DFT results

Compound  Symmetry  Method  Result
C12H9EuN2O8  Cc, #9  r²SCAN+rVV10  mean N Bader volume 12.4 Å^3; mean H Bader volume 4.0 Å^3; mean Eu Bader volume 15.0 Å^3; mean C Bader volume 8.7 Å^3; mean O Bader volume 17.1 Å^3
CaMg$_4$Au$_2$  P4$_2$/mnm  DFT (r2SCAN)  ρλ along the worst axis 19.1 ×10⁻¹⁶ Ω m²
C3H7N2O4PS  P21/c  r²SCAN+rVV10  energy above hull (E$_{hull}$) 124 meV atom⁻¹; cohesive energy per atom 4.51 eV per atom; crystallographic density D$_x$ 1.73 g/cc
ZrRhGa4  Cmcm  DFT (r2SCAN)  electron occupation of the 4p subshell per gallium atom 2.1; occupied Ga 4p band center relative to the Fermi level -3.97 eV
SrCaAl$_4$O$_8$  Imm2  DFT (r2SCAN)  elastic constant C$_{11}$ 166 GPa; elastic constant C$_{12}$ 54.0 GPa; elastic constant C$_{13}$ 44.5 GPa; elastic constant C$_{22}$ 195 GPa; elastic constant C$_{23}$ 75.7 GPa; elastic constant C$_{33}$ 169 GPa
rhombohedral molybdenum diboride  -  DFT (r2SCAN)  average interband contribution to Im(ε) in the 800–2500 nm range 27
Sr2PdAg3Zn4  P-4m2  DFT (r2SCAN)  unscreened Drude ħω_p 5.39 eV; smallest principal value of unscreened ħω_p 4.17 eV; lowest plasmon energy 9.22 eV; −ε$_1$/ε$_2$ at 633 nm 1.7; solar absorptance of an opaque sample 22 %; daylight transmission at 10 nm thickness 40 %
VP4O12  Pbcn  r²SCAN+U shifted to the HSE06 gap  absorption threshold for vertical transitions at α = 1 μm⁻¹ 3.10 eV; theoretical absorption edge offset above E$_g$ 0.16 eV; absorption threshold for vertical transitions at α = 10 μm⁻¹ 4.05 eV; direct contribution to the absorption coefficient at 589 nm 0.00 per μm; ideal solar cell efficiency for a 0.5 μm thick absorber with direct absorption only 2.1 %
Sr$_5$PbTe$_6$  C2/m  r²SCAN+rVV10  main component V$_{zz}$ of the EFG tensor at Pb -0.10 ×10²¹ V/m²; EFG asymmetry (Pb) 0.99
CaZrCu$_4$Al$_2$  P$\bar{6}$m2  DFT (r2SCAN)  modulus of rigidity (G) 48.3 GPa; tensile modulus 121 GPa; negative ratio of transverse to axial strain 0.25; crystallographic density D$_x$ 5.48 g/cc; bulk modulus 76.8 GPa; universal elastic anisotropy (A$_U$) 0.52
Ba$_2$PtIn$_3$  Cm  DFT (r2SCAN)  volume per atom 30.7 Å^3/atom
RbAgO  I4/mmm  DFT (r2SCAN)  average Rb Bader charge 0.82 e; average Ag Bader charge 0.33 e; average O Bader charge -1.15 e